Calculated properties

* In4PbGe3Te4 [Cm]: LDA (remark: doubtful: it includes the strain energy of another functional's geometry) ΔH_mix relative to InGeTe (R-3m) and InPbTe (R-3m) -1.465 meV/atom